At the r2SCAN level, an O atom (bonded to 1 In, 1 Ga and 1 Zn; 2.71 Å from the defect) at interstitial H (charge +1; as a hydroxyl; nearest metals Ga at 2.4 Å, In at 2.6 Å, In at 2.8 Å, Zn at 2.9 Å and Ga at 3.1 Å) in amorphous phase of InGaZnO₄ (270 K/ps quench) (remark: such values missed their lab check; a learned potential made the glass) shows a ¹⁷O quadrupolar coupling constant C_Q of 5.87 MHz and an electric field gradient asymmetry parameter of 0.66.